InGaSeTe, Cd substituting for In in a sheet, 25% Cd; revTPSS (remark: doubtful); vacuum work function 5.26 eV